DFT results

PBEsol gives PbCd2S3 (space group Cmmm) (on the lattice of BaCd2S3) a computed energy gap of 0.00 eV.

revPBE gives ZrMoC2 (space group P6_3mc, #186) (at a pressure of 6 GPa) a computed energy gap of 0.00 eV.

HSE03 predicts that AlBP2 (space group R3m, #160) has a computed energy gap of 0.94 eV.

HSEsol predicts that ZrSiO4 (space group Cmmm, #65) has a computed energy gap of 3.09 eV. In the lab, ZrSiO4 (amorphous) shows a band gap of 6.0 eV.

HSE06@PBE gives K2ReCl3Br3 (space group R3m) (+1.5% shear strain between [0001] and [1-100]) a computed energy gap of 2.62 eV.

PBEsol gives ordered Si0.125Ge0.875 (space group I-42m, #121) a computed energy gap of 0.00 eV.

revPBE gives Cu2InScO4 (space group P-3m1) a computed energy gap of 0.59 eV.

PBE0 gives ScBN2 (space group P3m1, #156) a computed energy gap of 3.99 eV.

PBE gives RuMoN2 (space group Cmc2_1, #36) (+2% equibiaxial strain in (001)) a computed energy gap of 0.00 eV.

PBE predicts that Hf3N2 (space group R3m, #160) (+1.6% equibiaxial strain in (10-10)) has a computed energy gap of 0.00 eV.

PBE gives Mn3S2Se (space group I-4m2) (-1.2% biaxial strain in the (001) plane) (remark: not the ground state) a computed energy gap of 0.00 eV.

LDA gives Al2ScBiO6 (space group I-42m, #121) (at a pressure of 8 GPa) a computed energy gap of 2.77 eV.